First-principles data

An O atom (bonded to 2 In and 1 Ga; 3.19 Å from the defect) at an O vacancy with one H 2.1 Å away (charge -1; as H on metal; the missing O was bonded to 1 In, 1 Ga and 1 Zn; the metals nearest to the vacant site are Zn at 1.5 Å, Ga at 1.6 Å, In at 2.4 Å, Ga at 3.1 Å and Zn at 3.3 Å) in amorphous InGaZnO_x (In/Ga/Zn molar ratio 1/3/2) was studied in r2SCAN (remark: not checked against measurements; a learned potential made the glass; the structure isn't a minimum in HSE06; metals trap two of the electrons, and in HSE06 such forms are almost never as stable as charge +1; without the cell's charged background, about 0.2 eV higher per unit of positive charge; with the core hole its sign may differ), where its initial-state O 1s binding-energy shift (relative to its element's mean in the defect-free film) equals -0.61 eV and its initial-state O 1s binding-energy shift (relative to the same atom without the defect) equals -0.13 eV.
An O atom (bonded to 3 In; 2.88 Å from the defect) at interstitial H (charge +1; as a hydroxyl; nearest metals In at 2.5 Å, Zn at 2.5 Å, In at 2.6 Å, In at 2.8 Å and In at 3.0 Å) in amorphous InGaZnO_x (In/Ga/Zn molar ratio 4/1/1) was studied in r2SCAN (remark: not checked against measurements; a learned potential made the glass; without the cell's charged background, about 0.2 eV higher per unit of positive charge; with the core hole its sign may differ), where its initial-state O 1s binding-energy shift (relative to its element's mean in the defect-free film) equals -0.14 eV and its initial-state O 1s binding-energy shift (relative to the same atom without the defect) equals 0.07 eV.
An O atom (bonded to 3 In and 1 Zn; 3.35 Å from the defect) at interstitial H (charge +1; as a hydroxyl; nearest metals Zn at 2.4 Å, In at 2.6 Å, In at 2.8 Å, In at 2.9 Å and In at 3.0 Å) in In-Zn-O in the amorphous phase (In:Zn at. ratio 2:1) was studied in r2SCAN (remark: not checked against measurements; a learned potential made the glass; the structure isn't a minimum in HSE06; without the cell's charged background, about 0.2 eV higher per unit of positive charge; with the core hole its sign may differ), where its initial-state O 1s binding-energy shift (relative to its element's mean in the defect-free film) equals -0.34 eV and its initial-state O 1s binding-energy shift (relative to the same atom without the defect) equals 0.05 eV.
Within r2SCAN, an O atom (bonded to 4 In; 3.88 Å from the defect) at interstitial H (charge -1; as a hydroxyl; nearest metals In at 2.4 Å, In at 2.5 Å, In at 2.7 Å, In at 2.9 Å and In at 2.9 Å) in non-crystalline In2O3 (remark: not checked against measurements; a learned potential made the glass; it may ionize in a larger cell; metals trap two of the electrons, and in HSE06 such forms are almost never as stable as charge +1; includes a lasting rearrangement of the glass; without the cell's charged background, about 0.2 eV higher per unit of positive charge; with the core hole its sign may differ) is found to have an initial-state O 1s binding-energy shift (relative to its element's mean in the defect-free film) of 0.25 eV and an initial-state O 1s binding-energy shift (relative to the same atom without the defect) of 0.21 eV.
Within r2SCAN, an O atom (bonded to 1 In and 3 Ga; 2.54 Å from the defect) at an O vacancy with one H 3.2 Å away (charge -1; as H on metal; the missing O was bonded to 3 In and 1 Ga; the metals nearest to the vacant site are Ga at 1.7 Å, In at 1.8 Å, In at 2.5 Å, Ga at 3.6 Å and Ga at 3.7 Å) in amorphous In-Ga oxide (In:Ga = 1:1) (remark: not checked against measurements; a learned potential made the glass; metals trap two of the electrons, and in HSE06 such forms are almost never as stable as charge +1; without the cell's charged background, about 0.2 eV higher per unit of positive charge; with the core hole its sign may differ) is found to have an initial-state O 1s binding-energy shift (relative to its element's mean in the defect-free film) of 0.36 eV and an initial-state O 1s binding-energy shift (relative to the same atom without the defect) of 0.14 eV.
An O atom (bonded to 1 In and 2 Zn; to 2 In and 2 Zn without the defect; 2.56 Å from the defect) at an O vacancy with two H 4.1 and 4.2 Å away (charge 0; as two H on metals; the missing O was bonded to 4 In; the metals nearest to the vacant site are In at 2.3 Å, In at 2.6 Å, In at 2.6 Å, In at 2.8 Å and Zn at 3.0 Å) in In-Zn-O in the amorphous phase (In:Zn at. ratio 1:2) was studied in r2SCAN (remark: not checked against measurements; a learned potential made the glass; with the core hole its sign may differ), where its initial-state O 1s binding-energy shift (relative to its element's mean in the defect-free film) equals -0.40 eV and its initial-state O 1s binding-energy shift (relative to the same atom without the defect) equals -0.43 eV.
Within r2SCAN, an O atom (bonded to 2 In and 2 Zn; 3.08 Å from the defect) at an O vacancy holding one H (charge -1; as H on metal; the missing O was bonded to 2 In, 1 Ga and 1 Zn; nearest metals Ga at 1.8 Å, In at 2.1 Å, In at 2.2 Å, Zn at 2.2 Å and In at 3.5 Å) in amorphous InGaZnO_x (In/Ga/Zn molar ratio 5/1/3) (remark: not checked against measurements; a learned potential made the glass; it may ionize in a larger cell; metals trap two of the electrons, and in HSE06 such forms are almost never as stable as charge +1; without the cell's charged background, about 0.2 eV higher per unit of positive charge; with the core hole its sign may differ) is found to have an initial-state O 1s binding-energy shift (relative to its element's mean in the defect-free film) of -0.31 eV and an initial-state O 1s binding-energy shift (relative to the same atom without the defect) of -0.12 eV.
Within r2SCAN, an O atom (bonded to 1 In, 1 Ga and 1 Zn; 3.81 Å from the defect) at an O vacancy (charge 0; the missing O was bonded to 3 In and 1 Zn; nearest metals Zn at 1.9 Å, In at 1.9 Å, In at 2.1 Å, In at 2.3 Å and Ga at 3.3 Å) in amorphous InGaZnO_x (In/Ga/Zn molar ratio 2/1/3) (remark: not checked against measurements; a learned potential made the glass; with the core hole its sign may differ) is found to have an initial-state O 1s binding-energy shift (relative to its element's mean in the defect-free film) of -0.13 eV and an initial-state O 1s binding-energy shift (relative to the same atom without the defect) of -0.08 eV.